{"compound": "SiC (carborundum)", "space_group": "P6_3mc", "system": "chlorine replacing carbon at the silicon-core 30° Shockley partial basal dislocation, 4H polytype, Burgers vector 1/3⟨1-100⟩, line along ⟨11-20⟩, glide plane (0001), core structure: glide set, with its core atoms paired along the line, one defect per 12.3 Å of line", "method": "r²SCAN", "dNN(Cl) at the dislocation core, q = +3 [Å]": 2.22, "Löwdin charge on Cl at the dislocation core in charge state +3 [e]": 0.07, "separation between the most favourable binding site and the centre of the dislocation core in charge state +3 [Å]": 2.8, "excess Voronoi cell volume in the defect-free core at its preferred segregation site (charge state +3) [%]": 7.5}